At the r2SCAN+rVV10 level, the reaction Si-O + NH3 → Si-NH2 + H-O of one molecule with one Si-O bond in porous OSG (SiCOH) network of composition Si27C18O45H54 with three Si atoms for every two methyl groups (with the unreacted molecule near a typical 1.63 Å bond between the Si to be attacked (4 O neighbors) and the leaving O (2 Si neighbors, bond angle 137°)) (remark: the glass is a bond-switching model) shows a q_Bader(attacked Si) of 3.27 e, a Bader charge q(O) of the leaving atom of -1.65 e, a Bader charge on the N atom of the molecule of -1.18 e and a net Bader charge on the transferring H of 0.42 e.

According to r2SCAN-D4//ωB97X-D3(BJ), gaseous MoBr3I (remark: the singlet is spin-contaminated, so the true gap may be twice this) has an ES − ET of 40.9 kJ mol⁻¹.

At the PBEsol ΔSCF on r2SCAN+rVV10 geometries level, an O atom (bonded to C and Al, and to Ir of the surface) of intact adsorbed AlMe2(OiPr) on Ir(111), with a quarter layer of O in fcc hollows (2×2) (coverage 0.98 per nm²) (remark: its lab check passed, but had no case like this; at best metastable, as a reacted form is lower) shows an O 1s BE (vs. EF, one-point calibration to experiment) of 530.76 eV.

According to r2SCAN meta-GGA, an In atom (bonded to 5 O; 3.64 Å from the defect) at an O vacancy holding two H (charge +2; as one H on metal and a hydroxyl; the missing O was bonded to 3 In and 1 Ga; nearest metals Ga at 1.8 Å, In at 2.3 Å, In at 2.3 Å, In at 2.3 Å and In at 3.5 Å) in amorphous In-Ga-Zn oxide (In:Ga:Zn = 5:1:3) (remark: not checked against measurements; a learned potential made the glass; without the cell's charged background, about 0.2 eV higher per unit of positive charge; with the core hole its sign may differ) has an initial-state In 1s binding energy relative to the average for indium in the defect-free film of -0.15 eV and a change in the atom's initial-state In 1s binding energy on introducing the defect of -0.03 eV.

At the transition-state theory on rev-vdW-DF2//r2SCAN+rVV10 level, the reaction [C5H4N]* + MoCl5 → Cl* + [C5H4N]MoCl4* at a full inhibitor layer of pyridine (bound by pyridine → C5H4N* + ½ H2; 4.5 per nm²), less one molecule per cell, on clean TiN (100) facet (1.78 nm² periodic slab, gas held at 10 Pa) (remark: not checked against measurements; in the adsorbed product the ligand only bridges to the surface; other bonds change too; the product can fall back, so it assumes a further step that takes 1 s; with estimated vibrations) shows a log10 of the site-normalised net rate (s⁻¹) at 250 °C, parallel reactions not considered of -10.5, a log10 of the site-normalised net rate (s⁻¹) at 400 °C, parallel reactions not considered of -8.1 and a log10 of the site-normalised net rate (s⁻¹) at 550 °C, parallel reactions not considered of -7.5.

According to GGA-PBEsol, the band of the bend of NH bonded to two Si (mixed with the Si-N stretch of NH2 bonded to Si; the 3rd highest in wavenumber of 3 such; one mode per cell) at the reacting site after the step N-H* + SiMe2(NMe2)2 → N-SiMe2(NMe2)* + HNMe2 on NH2/NH-terminated β-Si3N4(0001) (6.0 NH2 nm⁻², 6.0 NH nm⁻²) (1.5 nm² surface cell) (remark: not checked against measurements; the product may have lower forms) has an infrared intensity I⊥ (per cell, field perpendicular to the surface plane) of 4.6 km/mol.

According to TASK on r2SCAN geometries, heavily hydrogen-doped In2O3 (Ia-3) with 4.17% oxygen-site substitution (1.9×10²¹ cm⁻³) (periodic neutral impurities, r2SCAN lattice of the undoped host, spin-orbit coupling neglected) (remark: not checked against measurements) has a theoretical host Eg without dopants of 2.665 eV.

According to PBEsol ΔSCF on r2SCAN+rVV10 geometries, a C atom (bonded to 2 H, O and C; one of 4 alike) of intact adsorbed Si(OEt)4 on O-precovered Ru(0001) (0.25 ML, hcp sites, 2×2) (coverage 0.99 × 10¹⁴ cm⁻²) (remark: not checked against measurements; the hole is probably overscreened in this small cell) has a core-level C 1s binding-energy shift (relative to C bonded to 2 H, O and C in gaseous Si(OEt)4, after adding the adsorbate-free surface's work function) of -0.45 eV.